In4AsP3 in I-42m was studied in r²SCAN with spin-orbit coupling, where its energy gap from the r2SCAN meta-GGA with spin-orbit interaction equals 0.80 eV.
AlFeNaH₆ in P312 was studied in r²SCAN with spin-orbit coupling, where its energy gap from the r2SCAN meta-GGA with spin-orbit interaction equals 1.64 eV.
Be₂CdHgS₄ in I4̄2m was studied in r²SCAN with spin-orbit coupling, where its energy gap from the r2SCAN meta-GGA with spin-orbit interaction equals 2.06 eV.